Q: What does r2SCAN give for CoIrP2Sr (I-4m2)?
A: The wavelength of the reflectance dip is 480 nm and the dip reflectivity R_dip is 34 %.

Q: What does r2SCAN give for Au2Sr (Imma)?
A: The wavelength of the reflectance dip is 730 nm and the dip reflectivity R_dip is 35 %.